First-principles data

We ran HSE06 on a neutral O vacancy (next to 1 Ca and 1 Sn) in Ba4CaSn3O12 (space group Im-3m) (40-atom cell) and found that its density of states within about 0.4 eV of the Fermi level is 0.554 states/eV per atom.